Formula & Symmetry & Case & Theory & Remark & Result \\
\hline
Y9ZrIn6 intermetallic & P-1, no. 2 & closely spaced impurity pair & DFT-HSE06 & - & D(E) averaged from about 0.4 eV below to about 0.4 eV above EF 0.546 states/eV per atom \\
Y8PTe4Se3 & R-3m & neutral Te-on-Y antisite (next to 3 Se and 3 Te), 32-atom cell & DFT-r2SCAN & - & D(E) averaged from about 0.4 eV below to about 0.4 eV above EF 0.348 states/eV per atom \\
calcium cobalt oxide Ca2Co3O8 & C2/m, no. 12 & - & DFT-PBEsol & - & D(E) averaged from about 0.4 eV below to about 0.4 eV above EF 0.527 states/eV per atom; electron spin polarization in an energy window around EF -61.68 %; max. atomic spin moment ms 0.737 Bohr magnetons \\
TiIn3 intermetallic & I4/mmm, no. 139 & point defect C_{i}[0], 36-atom supercell & HISS & - & D(E) averaged from about 0.4 eV below to about 0.4 eV above EF 0.307 states/eV per atom \\
Sr3Ni4Cu4 intermetallic & I-42m, no. 121 & point defect Co_{Cu}, 1 of 12 replaced & DFT-r2SCAN & - & D(E) averaged from about 0.4 eV below to about 0.4 eV above EF 0.474 states/eV per atom; electron spin polarization in an energy window around EF -21.42 %; cell spin magnetic moment 2.821 Bohr magnetons; max. atomic spin moment ms 2.058 Bohr magnetons \\
Fe2B2O5 (iron pyroborate) & P-1, no. 2 & - & DFT-r2SCAN & - & D(E) averaged from about 0.4 eV below to about 0.4 eV above EF 0.124 states/eV per atom; electron spin polarization in an energy window around EF -100 %; max. atomic spin moment ms 3.670 Bohr magnetons \\
CrFe2Ni9 & P4/mmm & Mn substituting for Fe, 1 in 8 & DFT-PBEsol & - & D(E) averaged from about 0.4 eV below to about 0.4 eV above EF 1.016 states/eV per atom; electron spin polarization in an energy window around EF -5.35 %; cell spin magnetic moment 46.22 Bohr magnetons; max. atomic spin moment ms 3.277 Bohr magnetons \\
Cu3AsS4 & P-43m, no. 215 & - & HISS & doubtful: the average over energy may be far from the value at the Fermi level itself, and can even change the other way & D(E) averaged from about 0.4 eV below to about 0.4 eV above EF 0.029 states/eV per atom \\
Ti4MoC4N & R-3m, no. 166 & point defect H_{i}[0], 40-atom supercell & DFT-r2SCAN & - & D(E) averaged from about 0.4 eV below to about 0.4 eV above EF 0.272 states/eV per atom \\
strontium gold indium germanide Sr3AuIn3Ge2 & P31m, no. 157 & point defect V_{Sr}[0], 27-atom supercell & DFT-HSE06 & - & D(E) averaged from about 0.4 eV below to about 0.4 eV above EF 0.295 states/eV per atom \\
platinum palladium selenide PtPd3Se8 & C2/m, no. 12 & point defect V_{Pd}[0] (site 2 of 2), 36-atom supercell & rVV10 & - & D(E) averaged from about 0.4 eV below to about 0.4 eV above EF 0.402 states/eV per atom \\
ZrRhPdAu intermetallic & Pmmm, no. 47 & point defect V_{Au}[0], 32-atom supercell & DFT-HSE06 & doubtful: the average over energy may be far from the value at the Fermi level itself, and can even change the other way & D(E) averaged from about 0.4 eV below to about 0.4 eV above EF 0.093 states/eV per atom \\
La5RuSn2 intermetallic & Pbam, no. 55 & - & vdW-DF3-opt2 & - & D(E) averaged from about 0.4 eV below to about 0.4 eV above EF 0.904 states/eV per atom \\
titanium arsenide Ti4As3 & I-43d, no. 220 & - & rSCAN & - & D(E) averaged from about 0.4 eV below to about 0.4 eV above EF 0.783 states/eV per atom \\
Hf5AlPb2 intermetallic & I4/mcm, no. 140 & - & DFT-r2SCAN & - & D(E) averaged from about 0.4 eV below to about 0.4 eV above EF 0.750 states/eV per atom \\
Ca2In8Sn intermetallic & Cmmm, no. 65 & point defect Pb_{In} (site 3 of 3), 1 of 24 replaced & r2SCAN+SOC & - & D(E) averaged from about 0.4 eV below to about 0.4 eV above EF 0.466 states/eV per atom \\